Computed values

When the Mo(CH$_{2}$CHCH$_{2}$)$_{4}$* fragmentation step giving Mo(CH$_{2}$CHCH$_{2}$)$_{3}$* + CH$_{2}$CHCH$_{2}$* on an Mo(110) slab is calculated with optB88-vdW//rev-vdW-DF2 (remark: the same calculation in rev-vdW-DF2 missed its lab check), the energy barrier for the surface reaction from the adsorbed initial state is 0.55 eV and the E$_{TS}$ − E(gas-phase reactant) is -1.61 eV.
When the reaction cyclo[CH2CH2CH2CHCHCH]* → chd* + H* on Ru(10-11) (chd: 1,3-cyclohexadiene) is calculated with RPBE//rev-vdW-DF2, the energy barrier for the surface reaction from the adsorbed initial state is 0.07 eV.